Calculated properties

FrLi2As [Pmmn], (010) surface plane, 14.1 Å film by BLYP → ionisation energy 2.3 eV
Pt3AgCu2Al2 [Pmmm], Cd substituting for Cu (Cd_Cu), 1 in 8 by r²SCAN+SOC → density of states within about 0.4 eV of the Fermi energy 0.270 states/eV per atom
TiTa2Nb6 [C2/m], (001) surface plane, 15.1 Å film by HSE06 (remark: doubtful: it includes the strain energy of another functional's geometry) → surface energy γ 2.7 J m-2
TeSe2 [R-3m], nanosheet, 3 layers by HISS → theoretical smallest direct gap 1.121 eV
Ru2Pt3 [R-3m] by MACE-MPA-0 (machine-learned potential) → elastic constant C44 63.42 GPa, ν_H 0.337, polycrystalline longitudinal sound velocity 4.884 km s⁻¹, isotropic aggregate V_S 2.422 km s⁻¹, Debye temperature from elastic constants 328.2 K
Mg2ZnS2Se [Cmc21], (110) surface plane, 12.0 Å film by HISS (remark: doubtful: it includes the strain energy of another functional's geometry) → surface energy γ 0.5 J m-2
Mo2SeTe3 [P2/m], nanosheet, 1 layer by HSE12 (remark: doubtful) → ionisation energy 5.3 eV
Ag2CrBr6 [R-3], nanosheet, 2 layers by r²SCAN (remark: doubtful: the smearing may have much effect on the result) → magnetization M 0.2 μB/atom
MgW4Ir5 [P4/mmm], (110) surface plane, 7.9 Å film by HSE06 → theoretical electronic band gap 0.0 eV
CdInPS [R3m], (11-20) surface, 8.3 Å film by HSE03 → theoretical smallest direct gap 2.148 eV
Ti2Co2NiSi4 [P-3m1] by HSE06 → theoretical electronic band gap 0.0 eV
Fe4Co3PtNi2 [P4mm], (110) surface plane, 4.0 Å film by HSE06 (remark: doubtful: it includes the strain energy of another functional's geometry) → surface energy γ 2.0 J m-2
Ga4AlSb5 [I-4], (100) surface, 9.7 Å film by HSE06 → electron affinity 4.1 eV
TaMoS4 [Pmma] by HISS+SOC → density of states within about 0.4 eV of the Fermi energy 0.250 states/eV per atom
RuRhAl2 [Fm-3m], (110) surface plane, 4.2 Å film by HSEsol → E_vac − E_F 4.8 eV
Sr4GaSi3 [Pmm2], Ge substituting for Si (Ge_Si) (site 1 of 3), 1 in 12 by r²SCAN → density of states within about 0.4 eV of the Fermi energy 0.325 states/eV per atom
Pt2Zn3Sn2 [P63/mmc], neutral Pt vacancy (11-fold site), 42-atom cell, from the pure elements by r²SCAN → E_form 2.3 eV
Ag8Ga [I4/mmm], (110) surface plane, 12.1 Å film by r²SCAN → average nearest-neighbour interatomic distance 2.834 Å, vertical distance between the film's topmost and bottommost nuclei 10.05 Å, shortest interatomic contact 2.804 Å
Fr3Cu2AgSb2 [C2/m] by r²SCAN+SOC (remark: doubtful: the cell and its end members may not have kept one structure) → mixing enthalpy with respect to R-3m Fr3Ag3Sb2 and R-3m Fr3Cu3Sb2 -0.963 meV per atom
BaCa3Pd, (10-10) slab, about 14 Å thick (on the ordered crystal's own axes) by HSE06 → density of states within about 0.2 eV of the Fermi energy 0.749 states/eV per atom
Pd2Ni [Immm], (010) surface plane, 9.2 Å film by r²SCAN+rVV10 → magnetization M 0.5 μB/atom
Cs3KLi2Sb2 [Pm] by HSE06 → mixing enthalpy with respect to Cmcm K2LiSb and Cmcm Cs2LiSb 9.788 meV per atom
Sr4Ca3Zn2 [C2/m] by SevenNet-l3i5 (machine-learned potential) (remark: doubtful: it relaxed to a cell whose proportions differ from the given one's by over 8%) → mean atomic volume 43 Å³/atom
Fe2AlGe [Pm-3m], neutral He at an interstitial site (He_i), 32-atom cell by PBEsol → density of states within about 0.4 eV of the Fermi energy 0.793 states/eV per atom